{"compound": "amorphous Ga-Zn oxide (Ga:Zn = 1:1)", "system": "Zn atom (bonded to 5 O; 3.78 Å from the defect) at an O vacancy holding two H (charge +2; as one H on metal and a hydroxyl; the missing O was bonded to 2 Ga and 1 Zn; nearest metals Ga at 1.8 Å, Zn at 2.2 Å, Ga at 2.9 Å, Zn at 3.1 Å and Ga at 3.2 Å)", "method": "r2SCAN meta-GGA", "remark": "such values missed their lab check; a learned potential made the glass", "⁶⁷Zn quadrupole coupling constant (C_Q) [MHz]": 18.6, "electric-field-gradient (EFG) asymmetry η": 0.58}
{"compound": "monoclinic HfO2", "space_group": "P2_1/c", "system": "lithium-carbon pair (Li_i–C_O), charge 0, spin 1/2, on the O site with 4 Hf at a mean 2.20 Å, about C1 symmetry, nucleus: Hf with 6 O at 2.03 to 2.25 Å and 1 C at 2.31 Å, 2.31 Å from the atom with the most spin", "method": "DD-PBE0 on HSE06 geometries", "remark": "the isotropic part lacks core polarization", "¹⁷⁷Hf Fermi contact hyperfine interaction [MHz]": 125, "¹⁷⁷Hf anisotropic hyperfine parameter b (A∥ = a + 2b) [MHz]": 17.8}